At the RPBE level, TiNbRu2(110) in P4/mmm, no. 123 (4.3 Å film) (remark: doubtful: it includes the strain energy of another functional's geometry) shows a surface energy per unit area of 2.05 J/m^2.
According to PBE, the (010) face of Ta2O5 (tantala) in Cmmm, no. 65 (13.0 Å film) (remark: doubtful: it includes the strain energy of another functional's geometry) has a surface energy per unit area of 0.61 J/m^2.
At the revPBE level, the (11-20) surface of TlIn in R-3m (7.0 Å film) shows a surface energy per unit area of 0.24 J/m^2.
At the PBEsol level, GeSiCSn(11-20) in R3m, no. 160 (7.5 Å film) shows a surface energy per unit area of 1.19 J/m^2.
At the PBE level, Zn3SSeTe(11-20) in P3m1, no. 156 (6.1 Å film) shows a surface energy per unit area of 0.26 J/m^2.
At the MACE-MPA-0 (machine-learned potential) level, the (100) face of MgSiO3 (magnesium metasilicate) in C2/m, no. 12 (6.2 Å film) shows a surface energy per unit area of 0.19 J/m^2.
At the MACE-MPA-0+D3(BJ) (machine-learned potential) level, BeMgO2(11-20) in P3m1, no. 156 (4.5 Å film) shows a surface energy per unit area of 1.18 J/m^2.
According to PBE, the (11-20) surface of MgZnO2 in R-3m (7.5 Å film) (remark: doubtful: it includes the strain energy of another functional's geometry) has a surface energy per unit area of 2.01 J/m^2.
According to LDA+U, Li2MnO2F(010) in Cc, no. 9 (13.1 Å film) (remark: doubtful: it includes the strain energy of another functional's geometry) has a surface energy per unit area of 1.70 J/m^2.
According to PBEsol, baddeleyite-type hafnia(010) (7.7 Å film) has a surface energy per unit area of 2.71 J/m^2.
According to MACE-MPA-0+D3(BJ) (machine-learned potential), InGa2PAs2(100) in Imm2, no. 44 (8.1 Å film) has a surface energy per unit area of 0.77 J/m^2.
At the MACE-MPA-0 (machine-learned potential) level, wurtzite magnesium telluride(11-20) in P6_3mc, no. 186 (11.4 Å film) shows a surface energy per unit area of 0.29 J/m^2.
According to SevenNet-l3i5 (machine-learned potential), PdNiSi2(010) in Pmc2_1, no. 26 (17.5 Å film) has a surface energy per unit area of 1.83 J/m^2.
According to PET-OMat-S (machine-learned potential), ordered GaP0.4As0.6(11-20) in R3m, no. 160 (4.0 Å film) has a surface energy per unit area of 0.48 J/m^2.
According to PBEsol, the (010) surface of cotunnite-type CaH2 in Pnma (3.5 Å film) has a surface energy per unit area of 0.66 J/m^2.
At the PET-OMat-S (machine-learned potential) level, the (100) surface of VReSi4 in C2/m (19.1 Å film) shows a surface energy per unit area of 2.23 J/m^2.